An O atom (bonded to 3 In at 2.03 to 2.11 Å) in amorphous In-Ga-Zn oxide (In:Ga:Zn = 3:1:1) (defect-free, quenched sample 8) was studied in r²SCAN (remark: such values missed their lab check; a learned potential made the glass), where its C_Q(¹⁷O) equals 5.24 MHz and its η$_Q$ equals 0.22.